Within ωB97X-D3(BJ), the TS of the oxidative addition RuCl2(CO)2(g) + NH3(g) → RuH(NH2)Cl2(CO)2(g) (on the singlet potential energy surface) is found to have a d(N–H) of the breaking bond of 1.65 Å, a MBO of the breaking N–H bond of 0.32, a d(Ru–N) of the forming bond of 1.94 Å, a forming-bond Ru-N Mayer BO of 0.87, a d(Ru–H) of the forming bond of 1.60 Å and a forming-bond Ru-H Mayer BO of 0.61.
SiH2(NHtBu)2 adsorbed on bare monoclinic HfO2(-111) (coverage 0.76 per nm², reacted: split into SiC4H12N (on Hf and O) and C4H10N (on Hf), 1 Si-N bond opened) was studied in rev-vdW-DF2//r2SCAN+rVV10 (remark: not checked against measurements; other products may be lower), where its adsorption energy with surface reaction, referenced to the gas-phase molecule (exothermic negative) equals -2.21 eV.
the surface reaction AlH(CH3)2* + TiCl4* → AlH(CH3)2Cl* + TiCl3* on the Al-terminated γ-TiAl(110) surface was studied in rev-vdW-DF2 (remark: this method missed its lab check), where its activation barrier from reactants adsorbed at infinite separation equals 0.94 eV.
Within RPBE on rescaled r2SCAN geometries, an isolated [110] nanowire with a diameter of 0.61 nm, made of ZrN (Fm-3m, cubic) (longitudinal transport at 300 K, one 8-atom Zr4N4 unit per period) (remark: not checked against measurements; gapped, so only thermal carriers conduct and the value is very unsure) is found to have a Sharvin conductance of 0.386 G₀, a ballistic conductance per unit area of 0.0993 ×10¹⁵ S/m², a ballistic G/A as a fraction of the bulk value of 0.0892, a conductivity normalised by its bulk value at the same constant τ of 0.0179 and a ballistic conductance fraction max(G↑, G↓)/(G↑ + G↓) of 50 %.
The reaction Al-N + H2O → Al-OH + H-N of one molecule with one Al-N bond in Al3O3N with an amorphous structure (r(Al–N) = 1.87 Å, one bond selected for low ETS, attacked Al CN = 3 (O) + 1 (N), leaving N CN = 4 (Al), θ(Al–N–Al) = 87°/116°/129° to this bond) was studied in r2SCAN+rVV10 (remark: a learned potential made the glass; other bonds change too; the attacked bond doesn't fully break), where its ΔE_ZPE for the reaction (starting from the free gas and the empty glass) equals 0.13 eV.
Within HSE06 ΔSCF on r2SCAN geometries, an O atom (neighbours Zn at 1.92 Å (which has 4 O), In at 2.02 Å (4 O), In at 2.05 Å (5 O); 2.64 Å from the defect) at an O vacancy holding one H (charge +1; as H on metal; the missing O was bonded to 3 In and 1 Zn; nearest metals Zn at 2.1 Å, In at 2.1 Å, In at 2.6 Å, In at 3.1 Å and In at 3.2 Å) in a-In-Zn-O (cation ratio In:Zn = 1:2) (remark: not checked against measurements; a learned potential made the glass; without the cell's charged background, about 0.2 eV higher per unit of positive charge) is found to have a XPS chemical shift ΔEb of the O 1s level relative to its mean in the defect-free film of -0.11 eV.
a free-standing (111) slab of monoclinic (P21/c) Hf0.5Zr0.5O2 with 8 cation layers (alternating Hf and Zr planes, bare surfaces) was studied in r2SCAN+rVV10 (remark: not checked against measurements), where its interlayer separation Δz between cation planes 1 and 2 (plane 1 at the surface, two-face average) equals 2.819 Å, its interlayer separation Δz between cation planes 2 and 3 (plane 1 at the surface, two-face average) equals 2.830 Å, its interlayer separation Δz between cation planes 3 and 4 (plane 1 at the surface, two-face average) equals 2.829 Å and its interlayer separation Δz between cation planes 4 and 5 (plane 1 at the surface, two-face average) equals 2.828 Å.
An isolated [2-1-10] nanowire with a diameter of 1.27 nm, made of Co (P63/mmc, hexagonal) (30 atoms/cell) was studied in r2SCAN on rescaled PBEsol geometries, where its highest atom-resolved magnetic moment equals 1.99 Bohr magnetons, its algebraically smallest magnetic moment on any atom (largest moment defined as positive) equals 1.78 Bohr magnetons and its Σμ_i over all atoms in the 30-atom cell equals 55.94 Bohr magnetons.
Within r2SCAN ΔSCF on HSE06 geometries, a Si atom (bonded to 4 Si at 2.31 to 2.42 Å; 0.9 Å into the Si0.75Ge0.25 from the interface) in a stack of nitrided SiO2 on Si0.75Ge0.25(110) strained to Si (remark: atoms' shifts narrowly missed their lab check; one small model of the interface; the frozen core made Si's shifts 12% too large in test molecules) is found to have a core-level shift (CLS) of Si 2p from its mean binding energy at interior sites of the Si0.75Ge0.25 of -0.19 eV.
Pt substituting for one Nb atom at a depth of 4.1 Å in Si-terminated NbSi2(10-12) was studied in BEEF-vdW on rescaled rev-vdW-DF2 geometries (remark: the same calculation in rev-vdW-DF2 missed its lab check on pure metals), where its E_sub (Pt replacing Nb, solid Pt and Nb as references) equals 1.55 eV.
Within B2GP-PLYP-D3(BJ)//ωB97X-D3(BJ), gaseous SiOBr (name: bromooxosilicon) is found to have an adiabatic ionization energy of 9.01 eV.
wurtzite AlN with In on 16.7% of the cation sites and Y on 16.7% of the cation sites (stress-free, one quasi-random Al32In8Y8N48 cell) was studied in r2SCAN+rVV10 (remark: not checked against measurements), where its lattice parameter a equals 3.290 Å and its c-axis lattice constant equals 5.207 Å.
the gas-phase ligand exchange Mo(CH2CHCH2)Cp(CO)2 + AlCl3 → MoCpCl(CO)2 + Al(CH2CHCH2)Cl2 was studied in ωB97M-V//ωB97X-D3(BJ) (remark: not checked against measurements), where its ΔHr(T = 298 K) equals 148.9 kJ/mol, its Gibbs free energy of reaction at 100 °C and 1 bar equals 131.5 kJ/mol, its Gibbs free energy of reaction at 200 °C and 1 bar equals 127.3 kJ/mol, its Gibbs free energy of reaction at 300 °C and 1 bar equals 123.1 kJ/mol and its Gibbs free energy of reaction at 400 °C and 1 bar equals 119.0 kJ/mol.
full-Heusler Ga2RhLi was studied in HSE (remark: not checked against measurements), where its combined area of the spin-up and spin-down Fermi surfaces equals 37.2 Å⁻², its average Fermi velocity equals 11.2 ×10⁵ m/s and its Fermi-level DOS per atom equals 0.288 states/(eV atom).
The point defect As_i in zinc blende BN (defect charge +3, concentration 1e20 cm⁻³, carrier-phonon scattering not included) was studied in HSE06 (partly with r2SCAN force constants) + T-matrix and Boltzmann transport (remark: the same calculation in r2SCAN missed its lab check on dopants that give free carriers; the defect's scattering is probably a little low), where its mean phonon relaxation rate due to defect scattering at 3 THz equals 2.0 ns⁻¹, its mean phonon relaxation rate due to defect scattering at 4 THz equals 7.8 ns⁻¹, its mean phonon relaxation rate due to defect scattering at 6 THz equals 83 ns⁻¹, its mean phonon relaxation rate due to defect scattering at 8 THz equals 670 ns⁻¹, its mean phonon relaxation rate due to defect scattering at 12 THz equals 380 ns⁻¹ and its mean phonon relaxation rate due to defect scattering at 16 THz equals 200 ns⁻¹.
A Zn atom (neighbours O at 1.89, 1.94, 1.95 and 1.99 Å; nearest metal Zn at 2.90 Å; 2.52 Å from the defect) at interstitial H (charge +1; as a hydroxyl; nearest metals In at 2.4 Å, Zn at 2.5 Å, Zn at 2.6 Å, In at 2.6 Å and Ga at 2.7 Å) in glassy InGaZnO4 was studied in HSE06 ΔSCF on r2SCAN geometries (remark: not checked against measurements; a learned potential made the glass; without the cell's charged background, about 0.2 eV higher per unit of positive charge), where its XPS chemical shift ΔEb of the Zn 2p level relative to its mean in the defect-free film equals 0.31 eV.